| Crystal | Case | Functional | Remark | Preferred charge state for a Fermi level at the Si valence-band edge [e] | Stable charge state at the Si CBM [e] |
|---|---|---|---|---|---|
| N_Si near the SiO2/Si(001) interface | 1.5 Å inside Si, measured from interface 2, 2 O + 2 Si bonded | hybrid DFT (HSE06) | one site in one model; shallow levels aren't counted; a nearby site is lower; a lower state of another sort isn't counted; includes a wider rearrangement of the stack; its rebonding leaves an atom further out short of a bond | 0.00 | -1 |
| P on Si's site near the interface of HfO2/SiO2 on Si(001) | 2.1 Å into the Si from interface 1, the upper (001) face of Si against SiO2 | TASK | one site in one model; shallow levels aren't counted; includes a wider rearrangement of the stack | 1 | 0.00 |
| H interstitial near the Si(001) interface with Si2N2O | interface 1, 0.5 Å deep in Si, 1 bonded Si neighbours when charged +1, 1 when charged -1 | TASK | one site in one model; shallow levels aren't counted; includes a wider rearrangement of the stack | 1 | -1 |
| missing Si atom close to the Si4O5N2/Si(001) heterointerface | 1.0 Å inside Si, measured from interface 1, 1 O + 3 Si bonded | TASK | one site in one model; shallow levels aren't counted | 1 | 0.00 |